Calculated properties

| compound | system | functional | remark | H–O separation for the bond created by the reaction [angstrom] | Mayer bond order (MBO) of the H–O bond created during the reaction |
|---|---|---|---|---|---|
| reactant complex of the gas-phase silylation Ni(dmap)2 + SiH2Cl2 → Ni(SiHCl2)(dmap) + Hdmap | singlet; Hdmap: 1-dimethylamino-2-propanol, dmap: 1-dimethylamino-2-propoxide | ωB97X-D3(BJ) | spin-contaminated | 2.29 | 0.00 |